Calculations on an inhibitor layer of trimethoxy(propyl)silane (bound by Si(nPr)(OMe)3 + H* → SiC5H13O2* + CH4O) on a-TiO2 (4.1 OH/nm²) (1.46 nm² cell, 0.7 molecules per nm²) with r2SCAN+rVV10 (remark: one patch of a glass that a learned potential made; sensitive to the site) yield a mean Si-O bond length to the surface of 1.61 Å, a mean O-Ti bond length to the surface of 2.23 Å, a mean Bader charge summed over the atoms of a molecule's largest adsorbed fragment of 0.90 e and a change in surface dipole moment per simulation cell from the uninhibited surface (positive when its positive end faces outward) of 0.38 e Å.